First-principles data

Calculations on interstitial H near the interface of amorphous Al2O3 on β-Ga2O3(-201) (4.0 Å into the β-Ga2O3 from interface 2, bonded to 1 O at charge +1, bonded to 2 Ga at charge -1) with DFT-HSE06 (remark: one site in one model; one charge is only metastable; this method missed its lab check) yield a Fermi-level position of the +1/-1 charge-state crossover above the β-Ga2O3 VBM of 4.36 eV, a transition level below conduction band of β-Ga2O3 (+1/-1) of -0.17 eV, an E_t − E_v (+1/-1), a-Al2O3 of 3.66 eV and a conduction band minimum of amorphous Al2O3 minus the (+1/-1) charge transition level of 1.78 eV.